According to r²SCAN molecular dynamics, the recoil ejection of WH from the surface of initially clean W(110) with 14.2 H atoms added per nm² (outward-normal kick to the whole WH group incl. shared ligands, 10 W-W, 2 W-H and 2 H-W bonds to the surface, W 1.10 Å below the highest atom, 0.85 nm² cell, 0 K, single trajectory at 11.74 eV recoil, departing fragment = kicked atoms plus ligands still attached, minus any that broke away) has a force pulling the departing fragment back (at 16.19 fs) of 3.98 eV/Å, a force pulling the departing fragment back (at 31.59 fs) of 3.78 eV/Å, a force pulling the departing fragment back (at 48.69 fs) of 3.20 eV/Å, a force pulling the departing fragment back (at 70.22 fs) of 4.12 eV/Å, a force pulling the departing fragment back (at 94.42 fs) of 2.46 eV/Å and a force pulling the departing fragment back (at 125.22 fs) of 1.76 eV/Å.
At the r²SCAN-D4//ωB97X-D3(BJ) level, the encounter complex of AlH(CH3)2 and SiHCl preceding the gas-phase insertion that yields AlH(SiHClCH3)(CH3) (2S+1 = 1) (remark: not checked against measurements) shows an enthalpy at 298 K relative to the separated reactants of -176.7 kJ/mol.
At the LAK on r²SCAN geometries level, a Ga atom (bonded to 4 O; 3.37 Å from the defect) at an O vacancy with one H 3.9 Å away (charge -1; as H on metal; the missing O was bonded to 1 Ga and 3 Zn; the metals nearest to the vacant site are Ga at 1.6 Å, Zn at 1.6 Å, Ga at 2.0 Å, Ga at 3.2 Å and Ga at 3.3 Å) in amorphous In-Ga-Zn oxide (In:Ga:Zn = 1:3:2) (remark: such values missed their lab check; a learned potential made the glass; it may ionize in a larger cell; metals trap two of the electrons, and in HSE06 such forms are almost never as stable as charge +1) shows a quadrupole coupling C_Q of ⁷¹Ga of -11.8 MHz.
According to DFT-HSE06, a B interstitial defect in ordered AlSb0.5As0.5 (P-4m2, No. 115) (atomically ordered alloy) has a distance from the B atom to its nearest neighbour, Al (charge +1) of 1.99 Å, a distance from the B atom to its nearest neighbour, As (charge 0) of 1.91 Å and a distance from the B atom to its nearest neighbour, As (charge -1) of 1.96 Å.
At the optB86b-vdW on r²SCAN geometries level, Cd diffusion by exchange with a vacancy in ruthenium aluminide (Pm-3m, No. 221) (Ru-substitutional, in a pair with V_Ru, rich limits at Δμi = 0 or zero vacancy formation energy, whichever is reached first, without other compounds) (remark: the same calculation in r2SCAN missed its lab check; an upper bound; diffusion in real samples may be far faster) shows an activation energy of diffusion with equilibrium vacancies (Ru-rich) of 3.81 eV and an activation energy of diffusion with equilibrium vacancies (Al-rich) of 2.55 eV.
At the rev-vdW-DF2//r²SCAN+rVV10 level, the reaction H2S(g) → S(surface) + H2(g) on initially bare Au(100), after adsorbing 8.9 S per nm² (1.34 nm² cell) (remark: r2SCAN+rVV10 missed its lab check; a rebuilt layer, which a real surface needn't reach) shows a mean reaction energy (from zero up to this coverage) of -0.23 eV.
According to DD-PBE0 on HSE06 geometries, a Ca atom occupying an Al lattice site paired with an Y atom occupying an Al lattice site in wurtzite aluminum nitride (P6_3mc, No. 186) (charge +1, spin 1, about Cs symmetry, nucleus: Al with 4 N at 1.85 to 1.95 Å, 1.95 Å from the atom with the most spin, mean of 2 alike) (remark: the isotropic part lacks core polarization) has an isotropic ²⁷Al hyperfine coupling a of -10.5 MHz and an axial ²⁷Al hyperfine coupling b (A∥ = a + 2b) of 0.46 MHz.
At the LAK ΔSCF on r²SCAN geometries level, a Zn atom (neighbours O at 1.87, 1.91, 1.94 and 2.14 Å; nearest metal Ga at 2.76 Å) in gallium zinc oxide (amorphous, 2 Ga per 1 Zn) (no defects, quench #4) (remark: not checked against measurements; a learned potential made the glass) shows a core-level Zn 2p binding-energy shift (relative to its element's mean in the defect-free film) of 0.25 eV.
At the LAK on r²SCAN geometries level, an O atom (bonded to 1 In and 3 Zn; 2.51 Å from the defect) at an O vacancy holding two H (charge +2; as one H on metal and a hydroxyl; the missing O was bonded to 1 In and 3 Zn; nearest metals Zn at 1.7 Å, In at 1.9 Å, Zn at 2.2 Å, Zn at 2.7 Å and In at 3.3 Å) in indium zinc oxide (amorphous, 1 In per 2 Zn) (remark: such values missed their lab check; a learned potential made the glass) shows a quadrupole coupling C_Q of ¹⁷O of -1.81 MHz.
According to RPBE + harmonic transition-state theory on rescaled r²SCAN geometries and vibrations, an excess oxygen atom in a-MoN (mean across supercells, quantum tunneling not included) (remark: not checked against measurements; a most stable site has a host atom moved to another place, and a lower one may have been missed; an unconverged hop may be higher; mostly host atoms move at a saddle, so the prefactor is poor; leaves out a cell with no converged saddle; for H in metallic glasses such barriers are mostly above the measured ones; a learned potential made the glass; may be off by several orders of magnitude) has a log10 of the diffusivity in m²/s (25 °C) of -44.2, a log10 of the diffusivity in m²/s (100 °C) of -36.7 and a log10 of the diffusivity in m²/s (400 °C) of -23.2.
At the PBEsol with a finer k-mesh on r²SCAN+rVV10 geometries level, a shorted capacitor of tetragonal (P4mm) BaTiO3 (001) on SrO-ended SrRuO3(001) and under Ir(001) (17 cation planes thick, ending in TiO2, cubic perovskite SrRuO3 and fcc Ir strained to fit the film, abrupt single-domain model, polarized away from the top interface) (remark: the same calculation in HSE06 missed its lab check; sensitive to spin; a band edge is near the Fermi level in r2SCAN+rVV10, so carriers may spill into the film) shows an electron barrier (interface that the polarization points away from) of 0.28 eV, an electron barrier (interface that the polarization points toward) of 0.02 eV, a hole barrier (interface that the polarization points away from) of 1.54 eV and a hole barrier (interface that the polarization points toward) of 1.80 eV.
According to HISS, a Cu atom occupying a Si lattice site in zinc-blende Si0.5Ge0.5 (ordered alloy, total magnetic moment 1 μB for q = 0 and 0 μB for q = -1) (remark: the spin is unsure; a lower electronic state was found; such values missed their lab check) has a relaxation energy (charge 0, from the geometry of charge -1) of 0.14 eV, a Huang Rhys factor (charge 0, from the geometry of charge -1) of 12, an effective phonon energy (charge 0, along the 0/-1 configuration coordinate) of 11 meV, a relaxation energy (charge -1, from the geometry of charge 0) of 0.23 eV, a Huang Rhys factor (charge -1, from the geometry of charge 0) of 17 and an effective phonon energy (charge -1, along the 0/-1 configuration coordinate) of 13 meV.
At the DFT-r2SCAN level, a Tc atom occupying an In lattice site in bixbyite indium sesquioxide (6-fold O-coordinated In site, mean distance 2.19 Å, total magnetic moment 2 μB for q = +2 and 3 μB for q = +1, metastable configuration for q = +1) (remark: the host also self-traps holes; such barriers missed their lab check, and real ones can be far lower) shows a classical capture barrier from the configuration-coordinate curves (hole capture at charge +1) of 0.02 eV.
According to optB88-vdW//rev-vdW-DF2, the reaction HfH(NH2)F* → HfH(NH2)* + F* on Hf/N-terminated HfN(100) (remark: this method puts whole depositions too far uphill) has a reaction energy (each species adsorbed separately) of 0.28 eV.
According to DFT-r2SCAN, an O atom (bonded to 1 In and 1 Ga; to 2 In and 1 Ga without the defect; 1.51 Å from the defect) at interstitial H (charge +1; as a hydroxyl; nearest metals In at 2.3 Å, Ga at 2.4 Å, Ga at 2.7 Å, In at 3.0 Å and In at 3.2 Å) in amorphous In-Ga oxide (In:Ga = 2:1) (remark: such values missed their lab check; a learned potential made the glass) has a quadrupole coupling C_Q of ¹⁷O of -5.88 MHz and a field-gradient asymmetry η of 0.71.
According to ωB97X-D3(BJ), the saddle point for the gas-phase HfF4 + SiH2I2 → HfF3I + SiH2FI ligand-exchange reaction (on the singlet surface) has a Si-F distance (forming bond) of 1.80 Å and a Si-F Mayer bond order (forming bond) of 0.60.
At the r²SCAN on HSE06 geometries level, Nb on Hf's site next to interstitial O in monoclinic HfO2 (P21/c) (charge -2, spin 1/2, about C1 symmetry) shows a net spin on all the Hf atoms of 0.04 electrons, a net spin on all the Nb atoms of 0.76 electrons and a net spin on all the O atoms of 0.20 electrons.
According to r²SCAN on r²SCAN+rVV10 geometries, an N atom (bonded to H, C and Si; accepting an H bond from O, donating an H bond to O) of intact adsorbed SiH2(NHtBu)2 on dried amorphous SiO2, with strained, exposed Si and 1.4 free OH per nm² (coverage 0.69 per nm²) (remark: one small patch, and a learned potential made the glass; the surface is metastable, as it has a lower form) has a Bader charge of N (ground state) of -1.59 e, a Bader charge of N (with the core hole, counting its charge) of -1.38 e and an adsorbate's gain of Bader electrons with the core hole (which overstates the charge transfer) of 0.12.
According to r²SCAN ΔSCF on r²SCAN+rVV10 geometries, a C atom (bonded to 3 H and C; C-C 1.48 Å) of intact adsorbed acetylacetone (enol) on fluorine-passivated anatase TiO2(101), 5.2 terminal + 5.2 bridging F per nm² (coverage 0.86 × 10¹⁴ cm⁻²) (remark: not checked against measurements; a bond of the surface opens) has a core-level C 1s binding-energy shift (relative to C bonded to 3 H and C in gaseous Hacac, 1.49 Å from its heavy neighbour) of 0.93 eV, an initial-state part of the C 1s shift (relative to C bonded to 3 H and C in gaseous Hacac, 1.49 Å from its heavy neighbour) of 2.04 eV and a final-state (screening) part of the C 1s shift (relative to C bonded to 3 H and C in gaseous Hacac, 1.49 Å from its heavy neighbour) of -1.11 eV.
According to HSE06 (relaxed in HSE06), interstitial H in amorphous In-Zn oxide (In:Zn = 2:1) (168-atom sample no. 1, Fermi level at the conduction band minimum, against ½H2) (remark: a learned potential made the glass; the activation energy is too high, to judge by measurements) has a lowest formation energy plus long-range migration barrier (charge +1) of -0.11 eV.
At the r²SCAN on HSE06 geometries level, O on As's site next to Si on Ga's site in zinc-blende GaAs (F-43m) (charge -1, spin 1/2, about Cs symmetry, nucleus: As with 4 Ga at 2.43 to 2.55 Å, 2.55 Å from the atom with the most spin, mean of 2 alike) (remark: this charge is never the stable one) shows a quadrupole coupling eQVzz/h of ⁷⁵As of -30.0 MHz and a net spin on the atom (in its Voronoi cell) of 0.029 electrons.
At the DD-RSH-CAM level, a Ce atom occupying an Al lattice site in rhombohedral perovskite lanthanum aluminum oxide (remark: a further charge may be stable; not checked against measurements) shows a highest stable charge of 1 e and a lowest stable charge of 0.00 e.
According to DFT-r2SCAN, one added atom of osmium in niobium diboride (P6/mmm, No. 191) (in a B site, the original B pushed off it) has a magnetic moment of Os of 0 μB, a relaxation volume of 25.5 Å³ and a shortest Os-B distance of 1.99 Å.
According to DFT-r2SCAN, niobium trialuminide (I4/mmm, No. 139) (D022, uniaxial [001] tension under a fixed hydrostatic pressure of 8 GPa, all other stress components relaxed, stress and strain taken as increments from the hydrostatic state) has a transverse strain (perpendicular to the load and to [100], at 15% tensile strain) of -1.5 % and a transverse strain (perpendicular to the load and to [100], at 17.5% tensile strain) of -1.6 %.
At the ωB97X-D3(BJ) level, gaseous CoCp(C2Me2) (name: (2-butyne)(cyclopentadienyl)cobalt) (remark: a ground state's spin is unsure) shows a zero-point energy of 4.673 eV.
According to HSE06 on r²SCAN geometries, a Zn atom (bonded to 4 O; to 5 O without the defect; 3.81 Å from the defect) at interstitial H (charge +1; as a hydroxyl; nearest metals Zn at 2.2 Å, In at 2.6 Å, In at 2.7 Å, In at 2.7 Å and In at 2.9 Å) in indium zinc oxide (amorphous, 1 In per 1 Zn) (remark: such values missed their lab check; a learned potential made the glass) has a quadrupole coupling C_Q of ⁶⁷Zn of 19.4 MHz.
At the r²SCAN+rVV10//rev-vdW-DF2 level, the loss of one H atom from adsorbed N2H4 to the Mo(321) surface, leaving NH2NH* and H*, at a NH precoverage of 12.6 per nm² (A = 1.11 nm²) (remark: the same calculation in rev-vdW-DF2 missed its lab check on clean surfaces' barriers; any barrier to entering the layer is left out) shows an energy of the transition state relative to the gas-phase reactant of -0.66 eV.
According to G0W0@ωB97X-D3(BJ)//ωB97X-D3(BJ), gaseous GeCl3(NEtMe) (name: trichloro(ethylmethylamino)germane) has a binding energy of occupied level 13 (counted from the highest, with levels of like energy grouped) of 15.6 eV, a binding energy of occupied level 14 (counted from the highest, with levels of like energy grouped) of 16.3 eV, a binding energy of occupied level 15 (counted from the highest, with levels of like energy grouped) of 16.4 eV and a binding energy of occupied level 16 (counted from the highest, with levels of like energy grouped) of 18.1 eV.
According to r²SCAN+rVV10, polar orthorhombic Hf0.5Zr0.5O2 (space group 29) with cation-site Ca at 6.25% and compensating O vacancies on 3.12% of the O sublattice ((111) film, 0% biaxial strain, Hf15Zr15Ca2O62 SQS cell, homogeneous polarization switching via the tetragonal phase) (remark: the tetragonal structure is distorted) has a mean travel of the anions relative to the cations of 0.483 Å and an effective charge of an anion over its travel of -1.97 e.
According to RPBE on rescaled r²SCAN geometries, a freestanding 1.83-nm-thick (112)-oriented thin film of diplatinum silicide (I4/mmm, No. 139) (number of atomic layers: 9, T: 300 K, transport axis: [1-10]) (remark: not checked against measurements) has a ballistic conductance per width (Fermi level shifted by -0.2 eV) of 7.78 G₀/nm, a ballistic conductance per width (Fermi level shifted by -0.1 eV) of 8.39 G₀/nm, a ballistic conductance per width (Fermi level shifted by +0.1 eV) of 9.14 G₀/nm and a ballistic conductance per width (Fermi level shifted by +0.2 eV) of 9.20 G₀/nm.
According to PBEsol ΔSCF on r²SCAN+rVV10 geometries, a Ti atom (in C4H12N2Ti; bonded to 2 N, and to 3 O of the surface) of the adsorbed product of the step O-H* + O-Ti(NMe2)3* → (O)2Ti(NMe2)2* + HNMe2 (earlier: Ti(NMe2)4 binds at O-H and loses NMe2 as HNMe2) on amorphous Ta2O5 with 4.7 OH groups/nm² (coverage 0.79 × 10¹⁴ cm⁻²) (remark: its lab check passed, but had no case like this; one small patch, and a learned potential made the glass; the surface is metastable, as it has a lower form; its calibration, in a metal, may not carry over; the product may have lower forms; less sure for a transition metal in a compound) has a core-level Ti 2p3/2 binding energy (from the vacuum level of the adsorbate-free surface, calibrated to one measured line) of 460.64 eV.
At the r²SCAN+rVV10 level, the band of the symmetric Si-Cl stretch of Cl bonded to Si (the 2nd highest in wavenumber of 3 such; one mode per cell) at the reacting site before the step O-H* + O-Si(SiCl3)Cl2* → (O)2Si(SiCl3)Cl* + HCl (earlier: Si2Cl6 binds at O-H and loses Cl as HCl; SiCl3 = trichlorosilyl) on amorphous InGaZnO4 with 6.9 OH/nm² (simulation cell of 1.2 nm²) (remark: not checked against measurements; one small patch, and a learned potential made the glass) shows an infrared intensity (per cell, field normal to the surface) of 18 km/mol.